1. CaPbSn2Cl8 in P-1: r2SCAN shifted to the HSE06 gap + spin-orbit coupling refractive index at 589 nm (at 15° from a) 2.05, refractive index at 589 nm (at 30° from b) 2.09, refractive index at 589 nm (at 32° from c) 2.14